Simulation summary

| Formula | Symmetry | Theory | Remark | Conduction-band effective mass [m_e] |
|---|---|---|---|---|
| Sn<sub>2</sub>Ge<sub>3</sub>Se<sub>2</sub>TeS<sub>2</sub> | Cm | r²SCAN | - | 0.25 |
| Sn<sub>2</sub>CdPb<sub>3</sub>S<sub>6</sub> | Amm2 | HSE | - | 0.25 |
| BeCsBr<sub>3</sub> | C2/m | optPBE-vdW | - | 0.34 |
| Ag3AuS2 | R32 | GGA-PBEsol | - | 0.41 |
| In2AlGaSe6 | P1 | r²SCAN | - | 0.19 |
| K<sub>3</sub>RbI<sub>4</sub>Br<sub>2</sub>Cl<sub>2</sub> | P1 | HSE | - | 0.85 |
| MgCd3SeTeS2 | Amm2 | r²SCAN | - | 0.15 |
| ScAsS4 | P-1 | rVV10 | - | 0.83 |
| SnSi<sub>3</sub>CGe<sub>3</sub> | Pmm2 | HLE17 | - | 0.09 |
| Cd<sub>4</sub>MgS<sub>5</sub> | I-4m2 | r²SCAN | - | 0.19 |
| NaNbTe2 | P-6m2 | WC+SOC | doubtful: the gap is so narrow that the bands may be inverted | 0.50 |
| NaLi2Ta3O6 | Cm | r²SCAN+rVV10 | doubtful | 1.26 |